First-principles data

- Sr2Zn4Ga3Ge (C222), neutral Ge-on-Ga antisite (4-fold site), 30-atom cell: HSE06 DOS within ~0.4 eV of EF 0.292 states/eV per atom
- Ag₃SeF₂ (Immm, No. 71): BLYP DOS within ~0.4 eV of EF 0.234 states/eV per atom
- InGa₄AlSb₆(010) (Cm, No. 8), film thickness 6.5 Å: r2SCAN+D4 E_vac − E_VBM 5.22 eV
- Rb₂PdN₂O₄Cl₂(001) (Cmce, No. 64), film thickness 11.6 Å: r2SCAN+SOC (remark: doubtful: it includes the strain energy of another functional's geometry) surface energy γ 0.09 J m-2
- CaTiIr₂Ge (I4̄m2, No. 119), neutral missing Ti atom (v_Ti), 25-atom cell, μi = μi(pure element): r²SCAN energy of formation 2.72 eV
- Ge2S3Se, sheet: HSE06 E_vac − E_VBM 6.39 eV
- ordered Hf₀.₅Zr₀.₅TaSe₄ (Cm, No. 8), substitutional Sb impurity at the Se site (Sb_Se) (site 6 of 8), substituted fraction x = 1/16: rVV10 substitutional energy 1.65 eV
- Mg4Pd5Au (P4/mmm): r²SCAN a 3.221 Å, c-axis lattice parameter 15.23 Å, mass per unit volume 8.683 g/cm³, average nearest-neighbour interatomic distance 2.717 Å, smallest interatomic separation 2.678 Å
- Ca₂RhPt₃ (R3̄m, No. 166), neutral missing Rh atom (v_Rh), supercell of 24 atoms: r2SCAN+D3(BJ)-ATM DOS within ~0.4 eV of EF 0.511 states/eV per atom
- MgY₂GeO₆ (R3̄, No. 148), neutral missing Ge atom (v_Ge), 40-atom cell, μi = μi(pure element): r²SCAN energy of formation 11.15 eV
- Pd4CuIn (C2/m), (100) surface, 12.5 Å film: r²SCAN average nearest-neighbour interatomic distance 2.707 Å, separation of the film's two opposite outermost atomic planes 11.07 Å, smallest interatomic separation 2.691 Å
- Sc₂MnRh₃ (Cmmm, No. 65): MACE-MPA-0 (machine-learned potential) E_f -0.79 eV per atom
- BiSb₂Te₄ (R3̄m, No. 166), free-standing 2D crystal, 1-layer-thick film: HSE06+D3(BJ) (remark: doubtful: it includes the strain energy of another functional's geometry) E_f 0.03 eV per atom
- shandite Co₃Sn₂Se₂ (R3̄m, No. 166), neutral missing Co atom (v_Co), supercell of 28 atoms: r2SCAN+rVV10 (remark: doubtful) net μ_spin per cell 13.33 μB
- ZnSbI (Cmcm, No. 63), free-standing 2D crystal, 1-layer-thick film: rVV10 energy of cleavage 0.29 J m-2
- CaCoGa₄(001) (Pmma, No. 51), film thickness 13.5 Å: PBEsol surface energy γ 1.04 J m-2